| formula | symmetry | case | functional | remark | surface energy [J/m2] |
|---|---|---|---|---|---|
| IrPt$_{8}$ intermetallic | I4/mmm | (1 1 0) surface plane, d$_{slab}$ = 11.7 Å | vdW-DF2 | doubtful: it includes the strain energy of another functional's geometry | 1.3 |
| Sc3RuRh2Ga3 | P-62m | (10-10) surface, 18.9 Å film | BEEF-vdW | doubtful: it includes the strain energy of another functional's geometry | 1.6 |
| CuSbTe(0 1 0) surface | Pnma | d$_{slab}$ = 8.6 Å | PBEsol | - | 0.4 |
| CuBiS$_{2}$ (copper bismuth sulfide) | R$\bar{3}$m | (11$\bar{2}$0) surface plane, d$_{slab}$ = 8.3 Å | r2SCAN | - | 0.2 |
| RhPd$_{4}$Ni$_{4}$ intermetallic | I4/mmm | (1 1 0) surface plane, d$_{slab}$ = 11.2 Å | WC | doubtful: it includes the strain energy of another functional's geometry | 2.0 |
| Au$_{3}$Ag$_{4}$In$_{2}$ intermetallic | C2/m | (0 0 1) surface plane, d$_{slab}$ = 8.2 Å | r²SCAN+SOC | doubtful: it includes the strain energy of another functional's geometry | 1.0 |
| YSc2Al6 | P6/mmm | (10-10) surface, 13.4 Å film | SG4 | doubtful: it includes the strain energy of another functional's geometry | 1.5 |
| BaRh2Si2 | P21/c | (010) surface, 10.0 Å film | HSE06 | doubtful: it includes the strain energy of another functional's geometry | 1.3 |
| Ta$_{3}$Mo intermetallic | Pmma | (1 0 0) surface plane, d$_{slab}$ = 9.2 Å | EAM (force field) | - | 2.1 |
| Ti$_{2}$Co$_{2}$Pd intermetallic | P4/mbm | (1 0 1) surface plane, d$_{slab}$ = 5.3 Å | HSE06 | doubtful: it includes the strain energy of another functional's geometry | 2.3 |
| Mg4CdTe5 | R3m | (11-20) surface, 6.8 Å film | PET-MAD-S 1.6 (machine-learned potential) | - | 0.4 |
| Ce$_{2}$AuP$_{2}$O(1 1 0) surface | C2/m | d$_{slab}$ = 3.9 Å | MACE-MPA-0 (machine-learned potential) | - | 0.9 |